DFT results

We ran r2SCAN+rVV10 on a surface C atom (bonded to 3 H, and to O of the adsorbate; 0.5 Å above the adsorbate-free surface's top heavy atom) beside reacted O2 (turned into CH3O2 (with CH3 from the slab, on Si)) on amorphous SiO2 with 4.1 Si-CH3 per nm² (coverage 0.69 per nm²) (remark: one small patch, and a learned potential made the glass; other products may be lower) and found that its d(C–H) is 1.09 Å and its C–O(ads) bond length is 1.41 Å.